DFT results

Within PBE, the (010) MgZn<sub>2</sub>O<sub>3</sub> surface (space group Imm2) (4.9 Å thin film) is found to have an ionization potential of 5.83 eV.
Within PBE, the (11-20) InSc<sub>2</sub>N<sub>3</sub> surface (space group P3m1) (5.2 Å thin film) is found to have an ionization potential of 3.67 eV.